Simulation summary

Calculations on PbScO3 (Pm-3m) with PBEsol yield a density of 7.268 g/cm³, a mean distance to the nearest neighbour of 2.216 Å, a lattice constant a of 4.093 Å and a mean distance from the Sc site to its 6 nearest neighbours of 2.047 Å.